DFT results

rev-vdW-DF2 gives an ordered monolayer of the thiol C10H5F17S (R-SH → RS* + H*, R = 1H,1H,2H,2H-perfluorodecyl, H* on a surface anion) on bare rutile SnO2(110) (molecules packed at 1.86 per nm², 2 to a cell) (remark: this kind of calculation missed its lab check; sensitive to the slab's thickness) a monolayer thickness (from the uncoated surface's top atom to the molecules', not counting H) of 8.2 Å. rev-vdW-DF2 gives an ordered monolayer of the phosphonic acid C7H9O3P (R-PO(OH)2 → RPO3H* + ½ H2, R = benzyl) on pristine TiN(100) (molecules packed at 4.48 per nm², 2 to a cell) (remark: this kind of calculation missed its lab check) a monolayer thickness (from the uncoated surface's top atom to the molecules', not counting H) of 7.8 Å. rev-vdW-DF2 predicts that an ordered monolayer of the phosphonic acid C12H27O3P (R-PO(OH)2 → RPO3H* + H*, R = dodecyl, H* on a surface anion) on pristine AlN(10-10) (molecules packed at 2.59 per nm², 2 to a cell) (remark: this kind of calculation missed its lab check; protons moved, so the layer isn't quite the equation's product) has a monolayer thickness (from the uncoated surface's top atom to the molecules', not counting H) of 9.8 Å. rev-vdW-DF2 predicts that an ordered monolayer of the carboxylic acid C19H38O2 (R-COOH → RCOO* + H*, R = octadecyl, H* on a surface anion) on pristine RuO2(110) (molecules packed at 2.55 per nm², 1 to a cell) (remark: this kind of calculation missed its lab check; r2SCAN+rVV10's magnetism here may be an artefact; without spin, though the layer may be magnetic) has a monolayer thickness (from the uncoated surface's top atom to the molecules', not counting H) of 12.5 Å. rev-vdW-DF2 gives an ordered monolayer of the phosphonic acid C6H6F9O3P (R-PO(OH)2 → RPO3H* + ½ H2, R = 1H,1H,2H,2H-perfluorohexyl) on (111) face of bare iridium (molecules packed at 2.62 per nm², 1 to a cell) (remark: this kind of calculation missed its lab check) a monolayer thickness (from the uncoated surface's top atom to the molecules', not counting H) of 8.9 Å. rev-vdW-DF2 gives an ordered monolayer of the phosphonic acid C6H7O3P (R-PO(OH)2 → RPO3H* + H*, R = phenyl, H* on a surface anion) on adsorbate-free β-phase Ga2O3(010) (molecules packed at 4.37 per nm², 3 to a cell) (remark: this kind of calculation missed its lab check; protons moved, so the layer isn't quite the equation's product) a monolayer thickness (from the uncoated surface's top atom to the molecules', not counting H) of 6.7 Å. rev-vdW-DF2 predicts that an ordered monolayer of the alcohol C8H18O (R-OH → RO* + H*, R = octyl, H* on a surface anion) on pristine GaN(10-10) (molecules packed at 4.06 per nm², 2 to a cell) (remark: this kind of calculation missed its lab check) has a monolayer thickness (from the uncoated surface's top atom to the molecules', not counting H) of 8.7 Å. rev-vdW-DF2 predicts that an ordered monolayer of the carboxylic acid C19H38O2 (R-COOH → RCOO* + H*, R = octadecyl, H* on a surface anion) on bare tetragonal SrTiO3(001), SrO-ended (molecules packed at 4.95 per nm², 3 to a cell) (remark: this kind of calculation missed its lab check) has a monolayer thickness (from the uncoated surface's top atom to the molecules', not counting H) of 22.3 Å. rev-vdW-DF2 predicts that an ordered monolayer of the phosphonic acid C10H6F17O3P (R-PO(OH)2 → RPO3* + H2, R = 1H,1H,2H,2H-perfluorodecyl) on (110) face of bare tantalum (molecules packed at 3.72 per nm², 2 to a cell) (remark: this kind of calculation missed its lab check) has a monolayer thickness (from the uncoated surface's top atom to the molecules', not counting H) of 16.0 Å. rev-vdW-DF2 gives an ordered monolayer of the carboxylic acid C5H10O2 (R-COOH → RCOO* + H*, R = butyl, H* on a surface anion) on bare (1-102)-oriented α-Al2O3 substrate (molecules packed at 2.74 per nm², 2 to a cell) (remark: this kind of calculation missed its lab check) a monolayer thickness (from the uncoated surface's top atom to the molecules', not counting H) of 4.5 Å. rev-vdW-DF2 gives an ordered monolayer of the amine C12H27N (R-NH2 → RNH2*, R = dodecyl) on (111) face of bare nickel (molecules packed at 5.5 per nm², 2 to a cell) (remark: this kind of calculation missed its lab check) a monolayer thickness (from the uncoated surface's top atom to the molecules', not counting H) of 16.4 Å. rev-vdW-DF2 predicts that an ordered monolayer of the thiol C8H18S (R-SH → RS* + H*, R = octyl, H* on a surface anion) on bare rutile GeO2(110) (molecules packed at 4.2 per nm², 3 to a cell) (remark: this kind of calculation missed its lab check; sensitive to the slab's thickness; not every molecule is bonded to the surface; protons moved, so the layer isn't quite the equation's product) has a monolayer thickness (from the uncoated surface's top atom to the molecules', not counting H) of 9.7 Å.